(010)-oriented SnGeSb₂Te₅ surface in Cm, 12.2 Å film / r²SCAN (remark: doubtful: it includes the strain energy of another functional's geometry) / surface formation energy: 0.16 J/m^2
CoCu4 in C2/m, (100) surface, 3.7 Å film / MACE-MPA-0 (machine-learned potential) / surface formation energy: 1.63 J/m^2
(100)-oriented B19 WIr surface in Pmma, 11.1 Å film / r²SCAN / surface formation energy: 2.83 J/m^2
Zn2PI in R3m, (11-20) surface, 6.0 Å film / GGA-PBEsol / surface formation energy: 0.36 J/m^2
(112̄0)-oriented KTiPBr surface in R3m, 7.5 Å film / GGA-PBEsol (remark: doubtful: the cells may differ in a second way, such as a distortion that only some of them made, so their differences needn't come from the stated change) / surface formation energy: 0.10 J/m^2
brookite TiO2 in Pbca, (010) surface, 9.2 Å film / Buckingham (force field) / surface formation energy: 2.17 J/m^2 [measured: TiO2 (brookite, Pbca): mean surface energy 1 J/m² (calorimetry)]
LuCuS2 in P3m1, (11-20) surface, 3.8 Å film / GGA-PBEsol / surface formation energy: 0.66 J/m^2
(100)-oriented LiSiNO surface in Pca2₁, 7.8 Å film / WC (remark: doubtful: it includes the strain energy of another functional's geometry) / surface formation energy: 1.81 J/m^2
(111)-oriented L12 Pd₃Fe surface in Pm3̄m, 6.6 Å film / MACE-MPA-0 (machine-learned potential) / surface formation energy: 1.40 J/m^2
(001)-oriented rutile magnesium fluoride surface, 9.3 Å film / GGA-PBE / surface formation energy: 0.93 J/m^2
(100)-oriented KLaPdO₃ surface in C2/m, 19.6 Å film / MACE-MPA-0 (machine-learned potential) / surface formation energy: 0.54 J/m^2
(010)-oriented ScCu₃In₂O₆ surface in C2/m, 9.8 Å film / GGA-PBE (remark: doubtful: it includes the strain energy of another functional's geometry) / surface formation energy: 0.84 J/m^2
LaNi2Ge2 in I4/mmm, (100) surface, 4.2 Å film / PET-OMat-S (machine-learned potential) / surface formation energy: 1.10 J/m^2
(112̄0)-oriented InAlNSb surface in P3m1, 5.8 Å film / GGA-PBE (remark: doubtful: it includes the strain energy of another functional's geometry) / surface formation energy: 0.31 J/m^2
In in Im-3m, (001) surface, 7.4 Å film / GGA-PBE (remark: doubtful: it includes the strain energy of another functional's geometry) / surface formation energy: 0.31 J/m^2 [measured: In (I4/mmm): mean surface energy 0.674 J/m² (high temperature, near melting point)]
(010)-oriented calcium fluoride surface in Pnma, 5.5 Å film / GGA-PBE / surface formation energy: 0.48 J/m^2 [measured: CaF2 (phase not stated): surface energy 0.45 J/m² (78 K)]